When Y2CoGa8 in P4/mmm is calculated with DFT (r2SCAN), the dimensionless electron–phonon coupling (EPC) strength λ is 0.45, the proportion of the total e-ph coupling strength λ carried by the three lowest-lying branches is 19 %, the T_c is 0.55 K, the anisotropic superconducting transition temperature is 0.71 K, the Tc (McMillan) is 0.65 K and the Allen–Dynes T_c is 0.66 K. We ran DFT (r2SCAN) on Sc3PtAl3Ge2 in P-62m and found that its dimensionless electron–phonon coupling (EPC) strength λ is 0.61, its proportion of the total e-ph coupling strength λ carried by the three lowest-lying branches is 27 %, its T_c is 3.3 K, its anisotropic superconducting transition temperature is 4.3 K, its Tc (McMillan) is 3.7 K and its Allen–Dynes T_c is 3.8 K. When GeSbTe3 in R3m is calculated with DFT (r2SCAN), the dimensionless electron–phonon coupling (EPC) strength λ is 0.55, the proportion of the total e-ph coupling strength λ carried by the three lowest-lying branches is 43 %, the T_c is 0.74 K, the anisotropic superconducting transition temperature is 0.82 K, the Tc (McMillan) is 0.88 K and the Allen–Dynes T_c is 0.91 K. We ran DFT (r2SCAN) on Y2CoAl4Ge2 in I4/mmm and found that its dimensionless electron–phonon coupling (EPC) strength λ is 0.16, its proportion of the total e-ph coupling strength λ carried by the three lowest-lying branches is 19 %, its T_c is 0.00 K, its anisotropic superconducting transition temperature is 0.00 K, its γ (with electron-phonon mass enhancement) is 4.8 mJ/(K² mol of formula units) and its density of states at the Fermi level for both spins is 0.20 per eV per atom. When CuZr2S4 in Fd-3m is calculated with DFT (r2SCAN), the dimensionless electron–phonon coupling (EPC) strength λ is 0.49, the proportion of the total e-ph coupling strength λ carried by the three lowest-lying branches is 17 %, the T_c is 1.2 K, the anisotropic superconducting transition temperature is 1.3 K, the Tc (McMillan) is 1.4 K and the Allen–Dynes T_c is 1.4 K. We ran PBEsol + SOC on NiSbSe in P213 and found that its dimensionless electron–phonon coupling (EPC) strength λ is 0.26, its proportion of the total e-ph coupling strength λ carried by the three lowest-lying branches is 12 %, its T_c is 0.00 K, its anisotropic superconducting transition temperature is 0.00 K, its γ (with electron-phonon mass enhancement) is 4.4 mJ/(K² mol of formula units) and its density of states at the Fermi level for both spins is 0.49 per eV per atom. We ran DFT (r2SCAN) on L12 TaRh3 and found that its dimensionless electron–phonon coupling (EPC) strength λ is 0.24, its proportion of the total e-ph coupling strength λ carried by the three lowest-lying branches is 16 %, its T_c is 0.00 K, its anisotropic superconducting transition temperature is 0.00 K, its γ (with electron-phonon mass enhancement) is 5.4 mJ/(K² mol of formula units) and its density of states at the Fermi level for both spins is 0.46 per eV per atom. When HfCu2P2 in P-3m1 is calculated with PBEsol + SOC, the dimensionless electron–phonon coupling (EPC) strength λ is 0.14, the proportion of the total e-ph coupling strength λ carried by the three lowest-lying branches is 22 %, the T_c is 0.00 K, the anisotropic superconducting transition temperature is 0.00 K, the γ (with electron-phonon mass enhancement) is 1.6 mJ/(K² mol of formula units) and the density of states at the Fermi level for both spins is 0.12 per eV per atom. When CaPdZnSi2 in I-4m2 is calculated with DFT (r2SCAN), the dimensionless electron–phonon coupling (EPC) strength λ is 0.26, the proportion of the total e-ph coupling strength λ carried by the three lowest-lying branches is 32 %, the T_c is 0.00 K, the anisotropic superconducting transition temperature is 0.00 K, the γ (with electron-phonon mass enhancement) is 3.9 mJ/(K² mol of formula units) and the density of states at the Fermi level for both spins is 0.26 per eV per atom. When Zr6RuSb2 in P-62m is calculated with DFT (r2SCAN), the dimensionless electron–phonon coupling (EPC) strength λ is 0.95, the proportion of the total e-ph coupling strength λ carried by the three lowest-lying branches is 44 %, the T_c is 7.0 K, the anisotropic superconducting transition temperature is 7.3 K, the Tc (McMillan) is 7.2 K and the Allen–Dynes T_c is 7.6 K. We ran DFT (r2SCAN) on BaPt2Al5 in Immm and found that its dimensionless electron–phonon coupling (EPC) strength λ is 0.63, its proportion of the total e-ph coupling strength λ carried by the three lowest-lying branches is 48 %, its T_c is 2.0 K, its anisotropic superconducting transition temperature is 2.6 K, its Tc (McMillan) is 2.3 K and its Allen–Dynes T_c is 2.4 K.